[HSE06] 4H-carborundum, S substituting for C, at the h site of C, total magnetic moment 1 μ_B for q = +1 and 0 μ_B for q = 0 (remark: such values missed their lab check): relaxation energy in charge state +1, from the equilibrium geometry of charge state 0 = 0.57 eV, Huang–Rhys factor in charge state +1, starting from the geometry of charge state 0 = 11, effective vibrational quantum ħΩ at charge +1 along the generalized coordinate Q between charge states +1 and 0 = 46 meV, relaxation energy in charge state 0, from the equilibrium geometry of charge state +1 = 0.34 eV, Huang–Rhys factor in charge state 0, starting from the geometry of charge state +1 = 5.9, effective vibrational quantum ħΩ at charge 0 along the generalized coordinate Q between charge states +1 and 0 = 50 meV
[HISS] hexagonal gallium mononitride, Pt interstitial, total spin moment of 0 μB in the +2 charge state and 1 μB in the +1 charge state (remark: such values missed their lab check): relaxation energy in charge state +2, from the equilibrium geometry of charge state +1 = 1.16 eV, Huang–Rhys factor in charge state +2, starting from the geometry of charge state +1 = 53, effective vibrational quantum ħΩ at charge +2 along the generalized coordinate Q between charge states +2 and +1 = 20 meV, relaxation energy in charge state +1, from the equilibrium geometry of charge state +2 = 0.78 eV, Huang–Rhys factor in charge state +1, starting from the geometry of charge state +2 = 45, effective vibrational quantum ħΩ at charge +1 along the generalized coordinate Q between charge states +2 and +1 = 15 meV
[DD-r²SCAN] diamond cubic Si (Fd-3m), Pt on Si's site, net spin 0 μB at charge 0 and 1 μB at charge -1 (remark: the spin is unsure; such values missed their lab check): relaxation energy in charge state 0, from the equilibrium geometry of charge state -1 = 0.13 eV, Huang–Rhys factor in charge state 0, starting from the geometry of charge state -1 = 7.2, effective vibrational quantum ħΩ at charge 0 along the generalized coordinate Q between charge states 0 and -1 = 18 meV, relaxation energy in charge state -1, from the equilibrium geometry of charge state 0 = 0.14 eV, Huang–Rhys factor in charge state -1, starting from the geometry of charge state 0 = 10, effective vibrational quantum ħΩ at charge -1 along the generalized coordinate Q between charge states 0 and -1 = 13 meV
[HSE06] β-trisilicon tetranitride (P63/m), As substituting for N, 3-fold Si-coordinated N site, mean distance 1.74 Å, total magnetic moment 0 μB for q = 0 and 1 μB for q = -1 (remark: one charge is never the lowest (negative U); from an extrapolated curve; such values missed their lab check): relaxation energy in charge state -1, from the equilibrium geometry of charge state 0 = 1.55 eV, Huang–Rhys factor in charge state -1, starting from the geometry of charge state 0 = 32
[HSE06] alpha-quartz SiO2 (P3221), Se on O's site, net spin 1 μB at charge -1 and 0 μB at charge -2, in a metastable form at charge -2 (remark: one charge is never the lowest (negative U); it has rearranged away from the named sites; such values missed their lab check): relaxation energy in charge state -1, from the equilibrium geometry of charge state -2 = 3.24 eV, relaxation energy in charge state -2, from the equilibrium geometry of charge state -1 = 1.79 eV
[HSE06] monoclinic hafnium(IV) oxide, Ru substituting for Hf, total spin moment of 2 μB in the +2 charge state and 3 μB in the +1 charge state (remark: a lower electronic state was found; from an extrapolated curve; such values missed their lab check): relaxation energy in charge state +2, from the equilibrium geometry of charge state +1 = 1.20 eV, Huang–Rhys factor in charge state +2, starting from the geometry of charge state +1 = 32
[HSE06] alpha-aluminum(III) oxide (R-3c), Ir interstitial, μ_tot(q = +3) = 0 μB, μ_tot(q = +2) = 1 μB, q = +2 in a metastable atomic configuration (remark: the same atoms are lower as another defect; such values missed their lab check): relaxation energy in charge state +3, from the equilibrium geometry of charge state +2 = 1.90 eV, Huang–Rhys factor in charge state +3, starting from the geometry of charge state +2 = 28, effective vibrational quantum ħΩ at charge +3 along the generalized coordinate Q between charge states +3 and +2 = 60 meV, relaxation energy in charge state +2, from the equilibrium geometry of charge state +3 = 1.85 eV, Huang–Rhys factor in charge state +2, starting from the geometry of charge state +3 = 31, effective vibrational quantum ħΩ at charge +2 along the generalized coordinate Q between charge states +3 and +2 = 53 meV
[DD-r²SCAN] InGaZnO4 (indium gallium zinc oxide) (P2/m), O vacancy neighboring the H interstitial, cation-ordered model, O sublattice site surrounded by 1 Ga + 3 In at 2.15 Å on average, spin moment 0 μB at charge +3 and 1 μB at charge +2, higher-energy local minimum at charge +2 (remark: one charge is never the lowest (negative U); the pair isn't bound at some charges; an unsure charge correction; such values missed their lab check): relaxation energy in charge state +3, from the equilibrium geometry of charge state +2 = 1.03 eV, Huang–Rhys factor in charge state +3, starting from the geometry of charge state +2 = 40, effective vibrational quantum ħΩ at charge +3 along the generalized coordinate Q between charge states +3 and +2 = 21 meV, effective vibrational quantum ħΩ at charge +2 along the generalized coordinate Q between charge states +3 and +2 = 20 meV, emission linewidth at 0 K for hole capture by the +2 charge state = 0.45 eV